First-principles data

ordered In0.75Ga0.25P (space group Pm) by DFT (PBE) → directionally averaged hole effective mass (harmonic mean) 0.141 m_0
NaWO2 (space group R-3m) by DFT (PBE) → cell volume per atom 11 Å³ per atom